Q: What does revM11 give for Os2As2TeSe (space group P-1)?
A: The theoretical bandgap is 6.38 eV.

Q: What does DFT (r2SCAN) give for ZrMoSi (space group Pnma) (+2% biaxial strain in the (100) plane)?
A: The largest Zr–ligand distance in the first coordination shell is 3.146 angstrom and the out-of-plane strain normal to (100) is -1.621 %.

Q: What does DFT-PBEsol give for ordered Cs0.5K0.5GeAs (space group P3m1)?
A: The optical transition energy (median) is 2.988 eV.

Task: estimate the TASK result for sulfur (S) (space group Cmcm) (at 4.5 GPa).
Answer: theoretical bandgap 1.36 eV
Experimentally, S (native sulfur, Fddd) at ambient pressure has a band gap of 2.6 eV (approximate).

Task: estimate the HSE06+D3(BJ) result for NbVSe4 (space group Pm) (on the lattice of NbMoSe4).
Answer: highest spin moment of any atom 1.507 Bohr magnetons

Task: estimate the DFT (r2SCAN) result for cadmium hafnate (CdHfO3) (space group R-3).
Answer: Voigt–Reuss–Hill shear modulus 52.05 GPa, Young's modulus (Voigt–Reuss–Hill average) 140.8 GPa, elastic modulus C11 290.9 GPa, elastic modulus C12 159.9 GPa and elastic modulus C13 100.6 GPa

Q: What does r²SCAN+SOC give for ScC2 (space group C2/m)?
A: The average DOS within approximately ±0.2 eV of the Fermi level is 0.091 states/eV per atom.

Q: What does mTASK give for NiRu7 (space group P-6m2)?
A: The reflectance R at λ = 589 nm is 68.57 %, the refractive index at 589 nm is 4.867, the 589 nm extinction coefficient is 5.246, the refractive index at 193 nm is 0.792 and the 193 nm extinction coefficient is 2.727.

Q: What does BEEF-vdW give for Co5Cu3 (space group R-3m) (+2.25% biaxial strain in the (0001) plane)?
A: The total magnetic moment per atom is 1.03 Bohr magnetons per atom.

Task: estimate the DFT-PBEsol result for Hf2MnSe3S3 (space group Cm) (remark: doubtful: it includes the strain energy of another functional's geometry).
Answer: ΔHf -1.10 eV atom⁻¹

Q: What does DFT (LDA) give for CrRu3 (space group Pm-3m) (+0.8% uniaxial strain along [001])?
A: The average DOS within approximately ±0.2 eV of the Fermi level is 1.081 states/eV per atom and the average band velocity magnitude at EF is 4.363 10⁵ m/s.

Task: estimate the HSEsol result for Hf2RuAl3 (space group P63/mmc) (+2.4% uniaxial strain along [11-20]).
Answer: cell volume per atom 16.6 Å³/atom

Q: What does DFT-PBEsol give for SnCdSSe (space group P2/m) (-0.8% biaxial strain in the (001) plane)?
A: The reflectance R at λ = 589 nm is 41.59 %, the refractive index at 589 nm is 3.700, the refractive index at 193 nm is 0.997 and the 193 nm extinction coefficient is 1.886.

Task: estimate the r²SCAN+D3(BJ) result for C6H10Se6 (space group C2) (at 6 GPa).
Answer: density 3.685 g/cm³, ⟨dNN⟩ 1.337 angstrom and mean distance between the Se site and its first-shell neighbors 1.785 angstrom

Q: What does rSCAN give for LaTi2FeO6 (space group R3)?
A: The total magnetic moment per atom is 0.30 Bohr magnetons per atom.

Q: What does DFT-PBEsol give for MnFeCoNi (space group Pmmm) (at 3 GPa)?
A: The a-axis length is 3.455 angstrom, the lattice parameter b is 3.467 angstrom, the lattice constant c is 3.474 angstrom, the density is 9.114 g/cm³ and the ⟨dNN⟩ is 2.447 angstrom.